First-principles data

With transition-state theory on r²SCAN+rVV10, we obtain for the reaction O-H* + Mo(cht)(CO)3 → O-Mo(CO)3(cht·H)* (Mo(cht)(CO)3 = tricarbonyl(cycloheptatriene)molybdenum) on methylated amorphous SiO2 with 2.8 Si-CH3/nm² and 1.4 OH/nm² (model of SiOCH) (in-plane cell area 1.45 nm², pressure of the gas 10 Pa) (remark: this method missed its lab check on sticking probabilities; a lower path may exist; a structure isn't fully relaxed; one patch of a glass that a learned potential made; the product can fall back, so it assumes a further step that takes 1 s; the slab may have a lower form) a log10 of the net rate per site in s⁻¹ at 150 °C, ignoring competing reactions of -8.5, a log10 of the net rate per site in s⁻¹ at 250 °C, ignoring competing reactions of -9.8, a log10 of the net rate per site in s⁻¹ at 350 °C, ignoring competing reactions of -10.6 and a log10 of the net rate per site in s⁻¹ at 450 °C, ignoring competing reactions of -11.2.